Relaxed structures from a DFT study of the gas-phase protolysis WOF4 + H2O2 → WO(OOH)F3 + HF

They can include metastable forms and fragments. Learned potentials proposed many of the starting structures.

A free molecule (3 F, 1 H, 3 O and 1 W atoms, singlet), relaxed in ωB97X-D3(BJ):
8
pbc="F F F"
W 0.387 0.516 -0.138
F 0.93 1.259 1.482
F 1.387 -0.972 0.411
F -1.023 1.719 -0.071
O 1.337 1.144 -1.36
O -0.762 -0.732 -1.039
O -1.314 -1.025 0.268
H -0.942 -1.908 0.448

The reactants' complex (4 F, 2 H, 3 O and 1 W atoms, singlet), relaxed in ωB97X-D3(BJ):
10
pbc="F F F"
W 0.733 0.806 -0.113
F -0.422 1.985 -0.948
F -0.02 1.261 1.516
F 1.25 -0.815 0.7
F 0.862 -0.101 -1.74
O 2.166 1.66 -0.088
O -1.407 -1.557 0.806
H -0.472 -1.715 1.044
O -1.284 -0.527 -0.168
H -1.406 -0.999 -1.009
